Mo3VS8 (space group Pmm2) by GFN1-xTB (tight binding) (remark: doubtful: it relaxed to a cell whose proportions differ from the given one's by over 8%) -> electronic density of states near the Fermi level (within about 0.4 eV) 0.463 states/eV per atom
Er3TlC (space group Pm-3m), cell parameters taken from Sc3TlC by DFT (PBEsol) -> magnetization M 1.70 μB per atom
Sb2Se3 (space group Pnma), -0.75% uniaxial strain along [010] by HSE06@PBE -> calculated smallest valence-to-conduction band gap at the same k-point 1.242 eV; vs experiment: unstrained Sb2Se3 (orthorhombic, Pnma): smallest direct gap = 1.17 eV (298 K)
CaCdCl4, atomically thin sheet, cell parameters taken from CaZnCl4 by DFT (PBEsol) -> ⟨d_NN⟩ 2.631 Å, vertical distance between the top and bottom atoms 3.044 Å, average nearest-neighbor distance at the 6-coordinate Cd site 2.621 Å
VMoC2 (space group P4/mmm), (110) biaxial strain, ε_∥ = +2.25%, ε_⊥ = 0 by DFT (PBE) -> electronic density of states near the Fermi level (within about 0.2 eV) 0.620 states/eV per atom, mean carrier speed at the Fermi energy 4.917 10⁵ m/s, E_strain 22.93 meV/atom, mean in-plane stress σ_∥ (positive = tensile) 15.77 GPa
Nb4VSe8 (space group P63/mmc), at 8 GPa by r2SCAN meta-GGA -> calculated electronic band gap 0.00 eV
L10 AgAu (space group P4/mmm), +2% uniaxial strain along [100] by DFT (PBEsol) -> volume per atom 17.0 Å^3/atom
Sc4SeTe5 (space group Cm) by rev-vdW-DF2 -> average nearest-neighbor distance at the 5-coordinate Sc site 2.882 Å
ruthenia (RuO2) (space group I41/amd) by DFT (PBEsol) -> ΔH_f -0.90 eV atom⁻¹; vs experiment: RuO2 (tetragonal, P42/mnm): formation enthalpy = -305 kJ/mol, or -1.054 eV/atom (298 K)
WTiC (space group Pna21) by r2SCAN meta-GGA -> electronic density of states near the Fermi level (within about 0.4 eV) 0.395 states/eV per atom
Bi2FeAlO6 (space group C2/m) by HSE06 hybrid DFT -> calculated electronic band gap 0.00 eV
Li6ZnCl8 (space group Fm-3m) by DFT (PBE) -> calculated smallest valence-to-conduction band gap at the same k-point 4.566 eV